DFT results

monoclinic Ca₂O₂Cl₃ (010) surface (No. 12), film thickness 6.0 Å by r2SCAN => work function 6.04 eV
Mg3Si2 (P4/mbm) by AM05 (remark: doubtful: it includes the strain energy of another functional's geometry) => formation energy -0.07 eV/atom
monoclinic Cu₂USr₂S₅ (010) surface (No. 12), film thickness 7.8 Å by PET-OMat-S+D3(BJ) (machine-learned potential) => surface energy 1.03 J/m2
orthorhombic GaIr₄Mn₃ (No. 47), neutral interstitial He (Heᵢ), 32 atoms per supercell by PBEsol (remark: doubtful) => density of states within about 0.4 eV of the Fermi level 0.614 states/eV per atom, spin polarisation near the Fermi level 10.01 %, net spin moment of the cell 13.42 μB, largest spin moment on one atom 2.866 μB
hexagonal NbN (No. 189), neutral Nb vacancy (V_Nb) (3-fold site), nitrogen-rich, 36 atoms/cell by mBEEF (remark: doubtful: it includes the strain energy of another functional's geometry) => formation energy 2.22 eV
K2WO3S (P-1), Sb substituting for S, 1 in 4 by rev-vdW-DF2 (remark: doubtful: it includes the strain energy of another functional's geometry) => substitution energy 3.60 eV
monoclinic AuSrBa₄ (110) surface (No. 11), film thickness 10.6 Å by HISS => work function 2.40 eV
tetragonal AlWTa₂ (No. 123), neutral antisite Ta on the W sublattice (Ta_W), relative to the pure elements, supercell of 32 atoms by HSE06 (remark: doubtful: it includes the strain energy of another functional's geometry) => formation energy 0.00 eV